## Ni5Ba6O15 (space group R32), external pressure of 9 GPa
HSE06 hybrid DFT results
total magnetic moment per atom: 0.1 μB per atom

## Zn2Mn2HgSTe4 (space group P1)
DFT (PBEsol) results
total magnetic moment per atom: 1.0 μB per atom

## CuMn4Hf5 (space group P4/mmm), uniaxial strain ∥ [110]: -2.4%
DFT (PBEsol) results
total magnetic moment per atom: 0.2 μB per atom

## Co2RhMgC (space group P4/mmm)
MN15-L results
total magnetic moment per atom: 0.5 μB per atom

## Ga2Co2Se5 (space group P-3m1)
HSE06 hybrid DFT results
total magnetic moment per atom: 0.2 μB per atom

## SmPt2Zn2 (space group P4/mmm)
optPBE-vdW results
total magnetic moment per atom: 1.2 μB per atom

## CrPb2 (space group P6222)
LAK results
total magnetic moment per atom: 1.4 μB per atom

## TbTe (space group Fm-3m), -2% biaxial strain in the (110) plane
HSE06 hybrid DFT results
total magnetic moment per atom: 3.1 μB per atom

## CoPd4In3 (space group P2/m), +1.6% biaxial strain in the (001) plane, other dimensions held
DFT (PBEsol) results
total magnetic moment per atom: 0.0 μB per atom

## Ti2MnCdC (space group I4/mmm), on the lattice of Sc2MnCdC
GAM results
total magnetic moment per atom: 0.0 μB per atom

## AuPd4Fe (space group Pmmm), uudd state
DFT (PBEsol) results
total magnetic moment per atom: 0.0 μB per atom

## Ni5Cu5Co2 (space group C2/m), (001) in-plane biaxial strain of +1.5%
r2SCAN meta-GGA results
total magnetic moment per atom: 0.5 μB per atom